Task: estimate the r2SCAN meta-GGA result for BaTeO4 (I41/a).
Answer: E(VB) − E(VB−1) 0.00 eV

Task: estimate the r2SCAN meta-GGA result for AlRh9V2 (P4/mmm).
Answer: mean net atomic charge of V from Bader analysis 1.30 e, mean net atomic charge of Rh from Bader analysis -0.50 e and mean net atomic charge of Al from Bader analysis 1.94 e